O-site F (site 7 of 8) in monoclinic Ti₄La₃CaO₁₂ [Pm] (1-in-24 replacement) was studied in vdW-DF3-opt1, where its electronic density of states near the Fermi level (within about 0.4 eV) equals 0.427 states/eV per atom.
Within DFT (r2SCAN), Mo-site Pb (next to 8 Mo and 4 Ru) in monoclinic CoRu₈Mo₅ [Cm] (1-in-15 replacement) is found to have an electronic density of states near the Fermi level (within about 0.4 eV) of 0.930 states/eV per atom.
Within hybrid DFT (HSE06), a neutral vacant Pd site (next to 4 Mg, 6 Pd and 4 Sc) in tetragonal Pd₃ScMg₂ [P4/mmm] (24-site supercell) is found to have an electronic density of states near the Fermi level (within about 0.4 eV) of 0.396 states/eV per atom.
S-site P (3-fold site) in rhombohedral Cr₆LaS₈ [R-3] (1-in-16 replacement) was studied in vdW-DF-cx, where its electronic density of states near the Fermi level (within about 0.4 eV) equals 0.425 states/eV per atom.
monoclinic Al₃W [C2/m] was studied in DFT-PBEsol, where its electronic density of states near the Fermi level (within about 0.4 eV) equals 0.179 states/eV per atom.
Within DFT-PBEsol, a neutral vacant As site in orthorhombic Nb₅B₂As [Fmmm] (32-site supercell) is found to have an electronic density of states near the Fermi level (within about 0.4 eV) of 0.492 states/eV per atom.
tetragonal NbTa₂TiC₄ [P4/mmm] was studied in r²SCAN-L, where its electronic density of states near the Fermi level (within about 0.4 eV) equals 0.327 states/eV per atom.
Ag substituting for Pd (next to 2 Co and 10 Pd) in CoPd7 [Fm-3m] (1 in 28) was studied in OFR2, where its electronic density of states near the Fermi level (within about 0.4 eV) equals 1.393 states/eV per atom, its spin polarisation near the Fermi level equals -42.48 %, its net spin magnetic moment per cell equals 18.48 μB and its largest atomic spin magnetic moment equals 2.230 μB.